Computed values

Compound  Symmetry  Functional  Remark  Result
ordered InAs0.8Sb0.2  R-3m, no. 166  HSE06  -  calculated energy gap 0.0 eV
Ag-Al-Ga compound Ag9Al5Ga  R3, no. 146  BLYP  doubtful: it includes the strain energy of another functional's geometry  ΔEf 0.0 eV atom⁻¹